Computed values

At the transition-state theory on PBEsol with r2SCAN+rVV10's prefactor level, a single Mn adatom at an A step (with a square microfacet) of Ag(111) (remark: the same calculation in r2SCAN+rVV10 missed its lab check on barriers; the adatom is metastable, as it's lower once it enters or rearranges the surface; the prefactor is assumed, and may be tenfold off) shows a per-path rate constant for interlayer exchange down the step at 25 °C of 2.1e+08 s⁻¹, a per-path rate constant for interlayer exchange down the step at 100 °C of 1.3e+09 s⁻¹, a per-path rate constant for interlayer exchange down the step at 250 °C of 9.9e+09 s⁻¹ and a per-path rate constant for interlayer exchange down the step at 400 °C of 3.1e+10 s⁻¹. At the transition-state theory on PBEsol level, a single Ti adatom at an A step (with a square microfacet) of Hf(0001) (remark: the same calculation in r2SCAN+rVV10 missed its lab check on barriers; the prefactor is assumed, and may be tenfold off) shows a per-path rate constant for interlayer exchange down the step at 25 °C of 24 s⁻¹, a per-path rate constant for interlayer exchange down the step at 100 °C of 3600 s⁻¹, a per-path rate constant for interlayer exchange down the step at 250 °C of 1.1e+06 s⁻¹ and a per-path rate constant for interlayer exchange down the step at 400 °C of 2.7e+07 s⁻¹.